First-principles data

Task: estimate the r²SCAN result for cubic BaLi3 (space group Fm-3m, #225) (remark: doubtful: it includes the strain energy of another functional's geometry).
Answer: mixing energy relative to Ba and Li in the Im-3m structure 102.0 meV atom⁻¹

Q: What does r²SCAN give for cubic Ba3Li (space group Fm-3m, #225) (remark: doubtful: it includes the strain energy of another functional's geometry)?
A: The mixing energy relative to Ba and Li in the Im-3m structure is 121.9 meV atom⁻¹.